## Ti2NiAl2 in R3m
DFT (PBEsol) results
density of electronic states g(E) within roughly 0.2 eV on either side of the Fermi level: 0.834 states/eV per atom